DFT results

PET-MAD-S 1.6 (machine-learned potential) predicts that W2IrPt (Pmm2) (-1.5% biaxial strain in the (100) plane) has an energy difference ΔE with respect to the unstrained lattice of 12.36 meV atom⁻¹ and a direction-averaged in-plane stress σ$_{ip}$ (positive for tension) of -8.860 GPa.
WC predicts that orthorhombic Sr$_2$OBr$_2$ (Cmmm) has a formation energy of -2.62 eV/atom.